DFT results

| crystal | space group | case | method | remark | result |
|---|---|---|---|---|---|
| Si6GeCSn4 | Pc | 2 + 2 superlattice | revPBE | - | near-Fermi-level density of states (DOS, window half-width ≈ 0.4 eV) 0.274 states/eV per atom |
| ordered PdSi$_{0.5}$Ge$_{0.5}$ | P2$_{1}$/c | (2+2) SL | GGA-PBE | - | mean Ge–neighbor distance (8 nearest neighbors) 2.697 angstrom; mean Si–neighbor distance (8 nearest neighbors) 2.602 angstrom |
| InTlCs$_{2}$Cl$_{6}$ | R3m | (2+2) SL | GGA-PBE | - | mass per unit volume 3.713 g/cm^3; mean NN distance 2.881 angstrom; lattice parameter a 7.761 angstrom; c lattice constant 41.03 angstrom; mean Tl–neighbor distance (6 nearest neighbors) 3.044 angstrom; mean In–neighbor distance (6 nearest neighbors) 2.605 angstrom |
| ordered GeS$_{0.5}$Te$_{0.25}$Se$_{0.25}$ | Pm | (2+2) SL | PET-MAD-S 1.6 (machine-learned potential) | doubtful: it relaxed to a cell whose proportions differ from the given one's by over 8% | ΔH$_{f}$ -0.13 eV/atom |